{"compound": "HfTiRh2", "space_group": "Cmcm", "method": "DFT-r2SCAN", "imaginary dielectric function ε2 (interband only) at 3 eV": 13, "imaginary dielectric function ε2 (interband only) at 5 eV": 14}
{"compound": "ScTiGa2", "space_group": "P4/mmm", "method": "DFT-r2SCAN", "imaginary dielectric function ε2 (interband only) at 0.5 eV": 25, "imaginary dielectric function ε2 (interband only) at 0.75 eV": 22, "imaginary dielectric function ε2 (interband only) at 1 eV": 25, "imaginary dielectric function ε2 (interband only) at 1.25 eV": 25, "imaginary dielectric function ε2 (interband only) at 1.5 eV": 25, "imaginary dielectric function ε2 (interband only) at 2 eV": 15}
{"compound": "CaMnB₄", "space_group": "Cmmm, orthorhombic", "method": "DFT-r2SCAN", "imaginary dielectric function ε2 (interband only) at 3 eV": 12, "imaginary dielectric function ε2 (interband only) at 5 eV": 6.8}
{"compound": "Ta2Co3Au2", "space_group": "R-3m", "method": "DFT-r2SCAN", "imaginary dielectric function ε2 (interband only) at 3 eV": 19, "imaginary dielectric function ε2 (interband only) at 5 eV": 11}
{"compound": "ordered PdIn₀.₇₅Al₀.₂₅", "space_group": "P4/mmm, tetragonal", "method": "DFT-r2SCAN", "imaginary dielectric function ε2 (interband only) at 3 eV": 9.0, "imaginary dielectric function ε2 (interband only) at 5 eV": 7.0}
{"compound": "Ca₂PdGa₂", "space_group": "C2/m, monoclinic", "method": "DFT-r2SCAN", "imaginary dielectric function ε2 (interband only) at 3 eV": 5.7, "imaginary dielectric function ε2 (interband only) at 5 eV": 5.1}
{"compound": "MgVCo₂", "space_group": "P4/mmm, tetragonal", "method": "DFT-r2SCAN", "imaginary dielectric function ε2 (interband only) at 3 eV": 24, "imaginary dielectric function ε2 (interband only) at 5 eV": 8.1}
{"compound": "CaAg4P2", "space_group": "R-3m", "method": "DFT-r2SCAN", "imaginary dielectric function ε2 (interband only) at 0.5 eV": 8.3, "imaginary dielectric function ε2 (interband only) at 0.75 eV": 4.8, "imaginary dielectric function ε2 (interband only) at 1 eV": 3.9, "imaginary dielectric function ε2 (interband only) at 1.25 eV": 4.1, "imaginary dielectric function ε2 (interband only) at 1.5 eV": 5.5, "imaginary dielectric function ε2 (interband only) at 2 eV": 20}